First-principles data

At the rev-vdW-DF2 level, wurtzite ammonium fluoride shows a formation energy from the elements of -0.9 eV atom⁻¹. Experimentally, it has a formation enthalpy of -463.96 kJ/mol (solid, 298 K). At the r2SCAN meta-GGA level, SnZn₃Cu₄ in Im3̄m, #229 shows a calculated bandgap energy of 0.0 eV. At the HSE06 hybrid DFT level, tetrafluorophosphorane in Cmcm, #63 shows a calculated bandgap energy of 9.6 eV. At the r2SCAN meta-GGA level, W₄Nb₃ZrMgLi₃O₂₄ in P2, #3 shows a high-frequency dielectric constant of 4.51, a lowest zone-center optical phonon frequency of -34 cm⁻¹ and a highest Γ-point phonon frequency including LO–TO splitting of 994 cm⁻¹. At the time-dependent r2SCAN level, Nb₂CN in R3̄m, #166 shows an energy loss at the strongest EEL peak by time-dependent density functional theory of 24.9 eV. According to derived from displacements and Berry phases for the dielectric response (r2SCAN+U), columbite-type nickel niobate has a lowest polar phonon frequency of 129 cm⁻¹. According to r2SCAN meta-GGA, AlCdGe₃Si₃AsS in Cm, #8 has a formation energy from the elements of -0.2 eV atom⁻¹. According to r2SCAN meta-GGA, Sc₃O₄ in P2/c, #13 has a V/N of 12 A^3/atom. At the G0W0 from r2SCAN level, platinum(IV) sulfide in R3̄m, #166 (start: r²SCAN) shows a lowest direct QP gap from one-shot GW starting from r2SCAN of 1.85 eV and a smallest vertical gap minus band gap by single-shot GW on r2SCAN orbitals of 0.36 eV. At the r2SCAN meta-GGA level, In₃Au₂Cs in R3̄m, #166 shows a V/N of 31 A^3/atom. According to r2SCAN meta-GGA, a (123) slab of SnMg₂GeSb₄ in I4̄, #82 (remark: may be polar) has an E_surf of 0.6 J m⁻². At the r2SCAN, harmonic level, Ni₂PrSi₂ in I4/mmm, #139 (element: Ni) shows a lowest zone-center optical phonon frequency from r2SCAN (imaginary modes shown as negative) of 115 cm⁻¹, a r2SCAN frequency of the highest-lying Γ phonon before the LO-TO correction of 346 cm⁻¹, a lowest phonon frequency at cell-doubling wave vectors from r2SCAN (negative values denote imaginary modes) of 79 cm⁻¹, a softest unstable phonon frequency calculated with the r2SCAN functional (negative, or 0 if there is none) of 0 cm⁻¹, a maximum phonon wavenumber at the r2SCAN level of 347 cm⁻¹ and an average phonon frequency ⟨ω⟩ calculated with r2SCAN of 210 cm⁻¹. According to r2SCAN meta-GGA, Fe₃Mn₅Si₁₆ in Cm, #8 has a formation energy from the elements of -0.2 eV atom⁻¹. According to r2SCAN meta-GGA, V₂Ti₂Hf₂O₁₃ in Cmm2, #35 has a formation energy from the elements of -3.1 eV atom⁻¹. According to Boltzmann equation in PET-MAD, on a structure that the potential relaxed and DFT didn't, KNaCaSiS4 in P21212 (temperature: 300) has an average κ_L at room temperature (MLIP, BTE) of 1.26 W/mK, a phonon thermal conductivity in the direction of highest conductivity at room temperature from Boltzmann transport calculations with an ML potential of 1.69 W/mK, a smallest principal value of the MLIP-based BTE lattice thermal conductivity tensor at room temperature of 0.80 W/mK, a lattice thermal conductivity anisotropy ratio κ_max/κ_min at room temperature (BTE, machine-learned potential) of 2.10, a mean lattice contribution to the thermal conductivity at room temperature with all elements monoisotopic (Boltzmann equation, machine-learnt potential) of 1.28 W/mK and a mode-averaged relative phonon linewidth ⟨Γ/ω⟩ (MLFF + BTE, 300 K) of 3.05 %. According to r2SCAN meta-GGA, PtZnF₆ in R3̄, #148 has a bulk elastic modulus of 42 GPa. At the r2SCAN+U level, Hf7Ti2O9 in P-62m shows a formation energy from the elements of -2.8 eV atom⁻¹. According to r2SCAN meta-GGA, ScYCa₄N₄ in P2/m, #10 has a total magnetic moment per atom of 0.0 μB/atom. According to HSE06 with spin-orbit coupling where it matters, averaged at 300 K, over all directions, AgGaOS in P21/c has a HSE06 mean hole effective mass m_h* of 1.45 m₀. At the r2SCAN meta-GGA level, InSc₂KS₄ in P2/m, #10 shows a calculated bandgap energy of 1.0 eV. According to r2SCAN meta-GGA, AgSm₃SiSe₃S₄ in P6₃, #173 has a bulk elastic modulus of 68 GPa. According to r2SCAN meta-GGA, TiTaSbO6 in C2 has an elastic shear modulus of 69 GPa and a Young's modulus of elasticity of 174 GPa. At the r2SCAN+U level, germania in P3̄m1, #164 shows a formation energy from the elements of -1.7 eV atom⁻¹. In the lab, GeO2 (phase not stated) shows a formation enthalpy of -580 kJ/mol (298 K). At the r2SCANh level, rhodium vanadate in Pnc2, #30 shows a V/N of 10 A^3/atom. According to r2SCAN+rVV10, a (331) slab of MoW₅ in Cmmm, #65 has an E_surf of 4.0 J m⁻². According to r2SCAN meta-GGA, Sb₂SiO₅ in Cmc2₁, #36 has a calculated bandgap energy of 3.6 eV. At the r2SCAN meta-GGA level, a (011) slab of SnBaGe in Pnma, #62 shows an E_surf of 0.4 J m⁻². According to a fit to the RPA's screening (on r2SCAN's bands), aluminium niobate in I4₁md, #109 has a range-separation parameter of the model dielectric function of 1.45 Å⁻¹. At the r2SCAN meta-GGA level, ScRhSe in F-43m shows a calculated density of 6.81 g/cm3, an energy above the convex hull of competing phases of 215 meV/atom, a cohesive energy of 5.16 eV atom⁻¹ and a density of states at the Fermi level of 0.01 per eV per atom. According to r2SCAN meta-GGA, Bi₂PdRh₂Mg in Cmmm, #65 has a V/N of 21 A^3/atom. At the r2SCANh level, AlGaMgGeAs₄ in I4̄, #82 shows a calculated smallest direct band-gap energy E_g,dir of 1.91 eV, a calculated electronic band gap E_g with SOC included of 1.83 eV, a calculated density of 4.35 g/cm3 and an energy above the convex hull of competing phases of 14 meV/atom. According to r2SCAN+rVV10, MoBeN₂ in R3m, #160 has a calculated density of 6.31 g/cm3 and a cohesive energy of 5.84 eV atom⁻¹.